| compound | system | method | remark | result |
|---|---|---|---|---|
| a-In–Ga–Zn–O with cation ratio In:Ga:Zn = 4:1:1 | In atom (bonded to 5 O; 3.32 Å from the defect) at interstitial H (charge -1; as a hydroxyl; nearest metals In at 2.4 Å, Zn at 2.5 Å, In at 2.5 Å, In at 2.8 Å and In at 2.9 Å) | r2SCAN | such values missed their lab check, which had only other elements; a learned potential made the glass; metals trap two of the electrons, and in HSE06 such forms are almost never as stable as charge +1; includes a lasting rearrangement of the glass | quadrupole coupling C_Q of ¹¹⁵In -129 MHz; field-gradient asymmetry η 0.82 |
| O(2×2)/Ru(0001) surface with hcp-site O at 1/4 ML coverage | C atom (bonded to 3 H and N; one of 2 alike) of intact adsorbed HNMe2, adsorbed at an areal density of 0.99/nm² | r2SCAN+rVV10 | - | shortest bond length C-H 1.09 Å; longest bond length C-H 1.10 Å; bond length C-N 1.48 Å; height above the adsorbate-free surface's top heavy atom 1.8 Å |
| [Fe(H<sub>3</sub>SiO<sub>4</sub>)(H<sub>2</sub>O)<sub>5</sub>]2+ in water | octahedral, sextet, ligand bound by 1 O, protonated at O ×3; ligand, in any protonation state: silicate | B3LYP-D4/C-PCM with no outer waters | - | O-H bond length of the most positive H 0.973 Å; zero-point energy 451.2 kJ/mol; coordination number of Fe 6 |
| amorphous SiO<sub>2</sub> with 4.1 OH/nm² | Si3H8 adsorbed, A = 1.45 nm² per cell | transition-state theory on HSE06-D3(BJ)//r2SCAN+rVV10 | not checked against measurements; one patch of a glass that a learned potential made; the slab has a lower form | Arrhenius activation energy of molecular desorption (250 °C) 0.73 eV; log10 of the rate constant of molecular desorption in s⁻¹ (150 °C) 8.4; log10 of the rate constant of molecular desorption in s⁻¹ (250 °C) 10.1; log10 of the rate constant of molecular desorption in s⁻¹ (350 °C) 11.2; log10 of the rate constant of molecular desorption in s⁻¹ (450 °C) 12.0 |
| underdense amorphous InGaZnO<sub>4</sub> of density 4.75 g/cm³ | In atom (with a share of the trapped electrons; neighbours O at 2.27, 2.27, 2.29 and 2.40 Å; nearest metal Zn at 2.68 Å; 1.6 Å from the defect) at an O vacancy (charge 0; the missing O was bonded to 1 In and 3 Zn; nearest metals Zn at 1.6 Å, In at 1.6 Å, Zn at 2.3 Å, Zn at 3.0 Å and Zn at 3.1 Å) | LAK on r2SCAN geometries | such values missed their lab check, which had only other elements; a learned potential made the glass; includes a lasting rearrangement of the glass | quadrupole coupling C_Q of ¹¹⁵In -210 MHz; field-gradient asymmetry η 0.24 |
| NiSi2 | open step along [11-2] on the (111) surface, fluorite structure, unreconstructed, terrace ending in a whole Si-Ni-Si layer, one layer high, from the vicinal (021) surface with terraces 3.8 Å wide, lowest-energy edge termination in PBEsol at midway chemical potentials, whose least coordinated atom is Si with 6 neighbours, with 1 more Si atom per period than the crystal and its terraces would have | RPBE on rescaled PBEsol geometries | such dipoles came out smaller than the few measured ones | step dipole moment per period (positive if it lowers the work function) -0.212 D |
| gaseous LaMe3 | - | PBE0-D3(BJ) | - | dipole moment 4.67 D; HOMO energy -6.10 eV; calculated HOMO-LUMO gap 4.56 eV; zero-point energy 256.8 kJ/mol; standard entropy at 298 K 407 J/(mol K); harmonic wavenumber of the strongest infrared band 425 cm-1 |
| F interstitial in amorphous In-Zn-O (In:Zn = 1:2) | fluoride site at q = -1, F–In bond lengths 2.16 and 2.23 Å, Fermi level at the CBM, referenced to ½F<sub>2</sub> | r2SCAN | a learned potential made the glass; not checked against measurements; one site in one model | formation energy (charge -1) -3.06 eV |
| gas-phase reaction GaCl2(NHtBu) → GaCl2(NH2) + Me2C=CH2 | - | CCSD(T)//PBE0-D3(BJ) | not checked against measurements | reaction enthalpy at 298 K 65.2 kJ/mol |
| Hf<sub>0.5</sub>Zr<sub>0.5</sub>O<sub>2</sub> (polar orthorhombic, Pca2_1) co-doped with La on 6.25% and Ce on 3.12% of cation sites, with charge-compensating vacancies on 1.56% of the O sublattice | 0 GPa, Zr<sub>15</sub>Hf<sub>14</sub>La<sub>2</sub>CeO<sub>63</sub> quasirandom supercell, single configuration | HSE06 | - | mean static permittivity (at fixed strain) 24.8; static permittivity along the long axis a (at fixed strain) 21.2; static permittivity along b (at fixed strain) 26.1; static permittivity along the polar axis c (at fixed strain) 27.0 |
| amorphous In-Zn oxide (In:Zn = 1:3) | O atom (of those within 4 Å) whose 1s level changes most at an O vacancy holding one H (charge -1; with two electrons trapped on metals) | LAK ΔSCF on r2SCAN geometries | not checked against measurements; a learned potential made the glass; most sites may ionize in a larger cell; some sites include a lasting rearrangement of the glass; most sites are probably less stable than at charge +1 | scatter (1σ) of the core-level O 1s binding-energy shift (over 9 sites) 0.71 eV |
| amorphous Al<sub>2</sub>O<sub>3</sub> with 7.2 OH/nm² | H2 adsorbed on a full inhibitor layer of benzotriazole (bound by benzotriazole + OH* → C6H4N3* + H2O; 3.6 per nm²), 1.11 nm² periodic slab, gas held at 10 Pa | transition-state theory on HSE06-D3(BJ)//r2SCAN+rVV10 | r2SCAN+rVV10 missed its lab check on layers' densities and losses; includes a surface proton's move; one patch of a glass that a learned potential made; the slab has a lower form | log10 of the equilibrium fractional coverage by the intact molecule, ignoring reactions (250 °C) -8.0 |